Si (Fd-3m), B on Si's site at the perfect 60° dislocation, Burgers vector 1/2⟨110⟩, line along ⟨110⟩, glide plane (111), core structure: glide set, with a 5/7 ring and its core atoms paired along the line, one defect per 15.4 Å of line by dielectric-dependent r²SCAN hybrid on r²SCAN geometries (remark: the same calculation in r2SCAN missed its lab check) → binding energy to the dislocation (positive if they attract, charge -1) 0.57 eV
amorphous Al2O3 with 7.2 OH per nm², MoOCl4 adsorbed on a full inhibitor layer of ethanol (bound by EtOH + OH* → C2H5O* + H2O; 5.4 per nm²), 1.11 nm² cell, gas at 10 Pa by transition-state theory on HSE06-D3(BJ)//r²SCAN+rVV10 (remark: not checked against measurements; one patch of a glass that a learned potential made; the slab has a lower form; with estimated vibrations) → log10 of the equilibrium fractional coverage by the intact molecule, ignoring reactions (400 °C) -9.6
alpha-N4Si3, hafnium replacing silicon, on the 6c site with 4 N neighbours at a mean 1.74 Å, with the pure elements as reservoirs by HSE06 hybrid DFT (remark: a hybrid suits this metal reservoir poorly; not checked against measurements) → formation energy with Fermi level at valence band top (charge -4) 22.29 eV
aqueous-phase H3O⁺-promoted hydrolysis of the P–O linkage in PH(O)(OCH2CH3)-OCH2CH3, 3 further explicit waters, etchant at 1 mol/L, an alternative to the lowest path found, direct path with no adduct by PBE0-D3(BJ)/SMD//B3LYP-D4 (remark: this method missed its lab check; a structure keeps a stray imaginary mode; probably too high, as the hydronium must stay beside the bond) → Gibbs energy barrier at 25 °C (largest rise from the reactants or any minimum reached first) 124.8 kJ/mol